First-principles data

| compound | space group | system | functional | volume [Å^3/atom] |
|---|---|---|---|---|
| Y3ZnCd2In6 | C2/m | - | HSE06 | 23.6 |
| Sc2C | Fd-3m, #227 | - | PET-OMAD-S (machine-learned potential) | 17.2 |
| CdCu2SiSSe3 | Cm, #8 | uniaxial strain ∥ [100]: -1.6% | r2SCAN+rVV10 | 21.1 |
| GeSc2STe3 | R3m | -1% biaxial strain in the (0001) plane | rVV10 | 26.8 |
| GaAl2N3 | P63mc | - | PET-OMat-S (machine-learned potential) | 11.0 |
| TlCdCsCl6 | P312, #149 | - | PET-MAD-S 1.6 (machine-learned potential) | 34.8 |
| MgZnSe2 | Pmn21 | - | SCAN+rVV10 | 22.2 |
| NiIr2 | P-3m1, #164 | uniaxial strain ∥ [11-20]: +2% | MACE-MPA-0 (machine-learned potential) | 13.6 |